DFT results

| Compound | Symmetry | Case | Functional | Result |
|---|---|---|---|---|
| ZrTi2 | P6/mmm | - | r2SCAN | largest atomic moment 0.77 μB; magnetisation 0.00 T; size of the spin polarisation at Fermi level 0.00 %; lead of parallel spins over the best other order -16 meV per magnetic atom |
| La3Ag2Tl | P-3m1 | - | r2SCAN, from the optical spectrum | plasma energy of the free electrons 2.76 eV |
| MgCd2Se3 | Cmc2_1 | temperature: 600, bands: hse06, carriers: electrons, doping: 19 | derived from AMSET without the carriers' screening of phonons (r2SCAN's bands fitted to HSE06's, with spin-orbit coupling), and from the phonons' Boltzmann equation (r2SCAN+rVV10) | peak figure of merit with electrons at 600 K for the lattice scaled from 300 K 0.117 |
| AlSiSe3 | P-31m | - | r2SCAN | electronic permittivity by r2SCAN 6.91 |
| Hg2ZnSe3 | Cc | - | HSE06 | calculated band gap 0.6 eV |
| ZnBe2Se3 | Cc | (101) surface | r2SCAN | surface energy 0.5 J/m2 |
| Ti3P | P4_2/n | - | r2SCAN | ratio of the second-greatest to the greatest of the three principal plasma energies 0.77; share of sunlight that a flat surface absorbs 43 %; transmittance of daylight through a film 10 nm thick 23 %; plasmonic quality −ε1/ε2 at 633 nm 0.04; reflectance at 633 nm 55 %; contrast of the reflectance between polarisations at 633 nm 1 points |
| Ba2LuIrO6 | Fm-3m | - | r2SCAN, with independent particles | film's extinction coefficient k at 248 nm 0.17; film's refractive index n at 248 nm 2.64 |